r2SCAN predicts that Sn on the Nb site in cubic NbC (space group Fm3̄m, no. 225) has a QTAIM atomic charge q(Sn) of 1.79 e, a μ(Sn) of 0 μ_B, a relaxation volume ΔV_rel of 3.7 Å^3 and a nearest Sn–C separation of 2.27 angstrom.
r2SCAN gives Sn migration by the vacancy mechanism in V2N (space group P-31m) (on V's site, paired with a vacancy of V) a Bader charge of Sn in the lowest-energy configuration of -0.42 e, a Sn magnetic moment in the lowest-energy configuration of 0 μ_B, a ΔV_rel (ground state) of 7.0 Å^3, a shortest Sn-V distance in the lowest-energy state of 2.52 angstrom and a shortest Sn-N distance in the lowest-energy state of 2.81 angstrom.
r2SCAN on r2SCAN+rVV10 geometries gives a surface Sn atom (bonded to 5 O, and to O of the adsorbate; 1.5 Å below the adsorbate-free surface's top heavy atom; one of 2 alike) beside reacted acetic acid (split into C2H3O2 (on Sn) and H (on O)) on bare rutile SnO2(110) (coverage 0.78 per nm²) (remark: other products may be lower) a Bader effective charge of tin in the ground state of 2.57 e and a final-state partial charge on Sn from Bader analysis, including the charge of the core hole of 2.87 e.
r2SCAN predicts that interstitial Sn (Snᵢ) diffusion in orthorhombic RhSi (space group Pnma, no. 62) (c > a > b) has a q_Bader(Sn) at the transition state of 0.67 e, a magnetic moment of Sn at the transition state of 0 μ_B, a transition-state relaxation volume of 30.0 Å^3, a shortest Sn-Rh interatomic distance at the saddle point of 2.47 angstrom and a shortest Sn-Si interatomic distance at the saddle point of 2.51 angstrom.